When Rb3ScCr2S6 in C2/m is calculated with r²SCAN, the magnetic moment at the Cr site is 2.85 Bohr magnetons.
When C$_{9}$H$_{7}$NO$_{4}$ in P2$_{1}$ is calculated with r²SCAN+rVV10, the energy above the convex hull is 378 meV per atom, the energy of cohesion is 5.09 eV/atom and the theoretical density is 1.64 g/cm³.